formula	space group	case	theory	remark	result
Bi₃SbAsSe₂	P1̄	-	PET-MAD-S 1.6 (machine-learned potential)	-	bulk modulus 32 GPa
Hf2S3Se	P21/m	sheet, 1 layer	HSE06+D3	-	computed band gap 1.69 eV
Ca₂Pd₂Cu	Immm	-	HISS	-	computed band gap 0.00 eV
LiLa₂CuO₂S₂	P4̄m2	point defect Mg_Cu, 1-in-4 replacement	r²SCAN	-	computed largest eigenvalue gap in the neighborhood of the Fermi level 2.489 eV; computed occupied-unoccupied gap 0.000 eV
VCoSi	P-62m	neutral Si vacancy (next to 3 Co and 6 V), 27-atom cell	mBEEF	-	electronic DOS in a window of about ±0.4 eV centered on the Fermi energy 0.703 states/eV per atom; electron spin polarization in an energy window around E_F 18.61 %; cell spin magnetic moment 9.381 Bohr magnetons; largest local magnetic moment (spin contribution) 1.254 Bohr magnetons
YWN₃	Cmcm	neutral point defect Va_N (4-fold site), 30-atom cell, chemical potentials of the pure elements	HSE06	doubtful: it includes the strain energy of another functional's geometry	formation enthalpy 3.23 eV
chalcopyrite MgSiP₂	-	point defect S_P, 1-in-20 replacement	r²SCAN	-	energy of substitution 0.38 eV
CrPd₉Au₂	P4/mmm	point defect In_Au, 1-in-4 replacement	MS-B86bl	not the ground state	electron spin polarization in an energy window around E_F 17.26 %; largest local magnetic moment (spin contribution) 3.129 Bohr magnetons
V₂O₃(001)	C2/m	12.9 Å slab	HISS	-	largest local magnetic moment (spin contribution) 1.633 Bohr magnetons
Ba₃Mg₂Zn(110)	P4/mmm	11.6 Å slab	MACE-MPA-0 (machine-learned potential)	-	specific surface energy 0.34 J/m^2
Sc₄HfPd₅(101)	P4/mmm	12.8 Å slab	HSEsol	doubtful: it includes the strain energy of another functional's geometry	specific surface energy 1.84 J/m^2
Ca₅MgS₆(010)	C2/m	17.7 Å slab	PBEsol	-	specific surface energy 0.98 J/m^2
FrRb2Br3	P-3m1	-	PET-MAD-S 1.6 (machine-learned potential)	-	elastic tensor component C44 8.15 GPa; Poisson's ratio (Voigt–Reuss–Hill average) 0.303; aggregate compressional wave velocity V_P 2.111 km s⁻¹; aggregate shear-wave velocity V_S 1.121 km s⁻¹; Debye temperature from elastic constants 104.8 K
Ca₂Au₄AgGa₃	P4̄m2	-	PBEsol	-	electronic DOS in a window of about ±0.4 eV centered on the Fermi energy 0.409 states/eV per atom
NiZrF₆	R3̄	-	optB88-vdW	doubtful	computed largest eigenvalue gap in the neighborhood of the Fermi level 2.073 eV
ordered In₀.₂₅Al₀.₇₅As(112̄0)	P3m1	6.1 Å slab	r²SCAN	-	conduction band minimum below the vacuum level 4.33 eV
Zn₃Se₂Te(100)	I4̄m2	8.2 Å slab	r2SCAN+SOC	-	conduction band minimum below the vacuum level 3.57 eV
KCuCl₂(112̄0)	R3̄m	9.7 Å slab	HISS	doubtful: it includes the strain energy of another functional's geometry	specific surface energy 0.11 J/m^2
Ca3Pd4Bi2	C2/m	-	r²SCAN	-	E_form -0.71 eV per atom
Rb₂SnBr₂Cl₄	I4/mmm	-	HISS	-	CBM effective mass 0.48 m₀
CrPd₈	I4/mmm	-	MACE-MPA-0 (machine-learned potential)	-	Voigt–Reuss–Hill shear modulus 55.82 GPa; VRH Young's modulus 148.4 GPa; elastic tensor component C11 241.4 GPa; elastic tensor component C12 71.35 GPa; elastic tensor component C13 125.1 GPa; elastic tensor component C33 181.0 GPa
YIrGa	Pnma	Ti substituting for Y, 1 in 8	r2SCAN+SOC	doubtful: it includes the strain energy of another functional's geometry	energy of substitution 1.01 eV
WMoRuNi	Pmm2	point defect Fe_Mo, 1-in-8 replacement	PBEsol	-	electronic DOS in a window of about ±0.4 eV centered on the Fermi energy 0.965 states/eV per atom
Ti3GeN	Cmcm	neutral Ti vacancy (15-fold site), 30-atom cell	r²SCAN	-	electronic DOS in a window of about ±0.4 eV centered on the Fermi energy 0.584 states/eV per atom
Ag₇Cu₂(101̄1)	P3̄m1	9.7 Å slab	PBEsol	-	computed band gap 0.00 eV
CaPd3S4	Pm-3n	neutral Pd vacancy, 32-atom cell, from the pure elements	HSE06	doubtful: it includes the strain energy of another functional's geometry	formation enthalpy 3.43 eV
BaAu3Si	C2/m	neutral Ba-on-Au antisite (8-fold site), 30-atom cell	PBEsol	-	electronic DOS in a window of about ±0.4 eV centered on the Fermi energy 0.413 states/eV per atom
Au₇CuAl₂	I4/mmm	neutral point defect Cu_Au (11-fold site), 30-atom cell, chemical potentials of the pure elements	r2SCAN+D3(BJ)	-	formation enthalpy 0.42 eV
InSbTe₄(010)	C2/m	6.5 Å slab	PBEsol	-	VBM depth below vacuum 4.88 eV
MgFe₂	Fd3̄m	-	PBEsol	-	electronic DOS in a window of about ±0.4 eV centered on the Fermi energy 0.982 states/eV per atom; electron spin polarization in an energy window around E_F -17.30 %; largest local magnetic moment (spin contribution) 1.652 Bohr magnetons
In6AlAs4Sb3	R3m	neutral In vacancy (site 1 of 6), 42-atom cell	r²SCAN	doubtful: the moment doesn't fit the electron count, so bands are partly filled on this k-mesh	cell spin magnetic moment 0.775 Bohr magnetons; largest local magnetic moment (spin contribution) 0.229 Bohr magnetons
Y3Au2Ge4	C2/m	(110) surface, 8.0 Å film	HSE06	-	vacuum work function 3.56 eV